Simulation summary

With ωB97M-V/SMD//B3LYP-D4, we obtain for water-induced Ga–Sb bond scission in aqueous Ga(OH)2(H2O)-SbH2 (a molecular model of GaSb) (hydrolysis in pure water, 3 additional explicit water molecules) (remark: this method missed its lab check; the change with temperature is unreliable; the metal has fewer neighbors than in many solids, so may react far more easily than its film; the metal may hold too few waters; ωB97M-V's barriers on metals are below measured ones) a Gibbs free energy barrier at 80 °C (largest rise from the reactants or any preceding minimum) of 110.9 kJ mol⁻¹, a common logarithm of the transition-state theory (TST) rate per bond per second in pure water at 80 °C of -3.5, a Gibbs free energy barrier at 160 °C (largest rise from the reactants or any preceding minimum) of 125.9 kJ mol⁻¹ and a common logarithm of the transition-state theory (TST) rate per bond per second in pure water at 160 °C of -2.2.

Calculations on the reaction AlH2(Cp)* → AlH2* + (Cp)* on Al/Ir-terminated IrAl(110) with optB88-vdW//rev-vdW-DF2 (remark: the same calculation in rev-vdW-DF2 missed its lab check; the barrier may be far too high, as the path may not begin at the reactant's lowest pose) yield an apparent activation barrier, referenced to the gas-phase reactant of -2.21 eV.